Computed values

HSE06 on r2SCAN geometries predicts that a Zn atom (neighbours O at 1.89, 1.92, 1.95 and 2.08 Å; nearest metal Ga at 3.15 Å; 2.8 Å from the defect) at interstitial H (charge 0; as H on metal; nearest metals Zn at 1.7 Å, Ga at 2.1 Å, Zn at 2.8 Å, Ga at 3.2 Å and In at 3.4 Å) in amorphous InGaZnO4 (cooled at 3 K/ps) (remark: a learned potential made the glass; the isotropic part lacks core polarization; this form is never the stable one in HSE06) has an isotropic value of the ⁶⁷Zn hyperfine A tensor of -3.9 MHz, a smallest-magnitude ⁶⁷Zn A-tensor principal component of -3.6 MHz, a zinc-67 principal hyperfine parameter A of intermediate magnitude of -4.0 MHz and a principal value of A(⁶⁷Zn) with the largest magnitude of -4.1 MHz.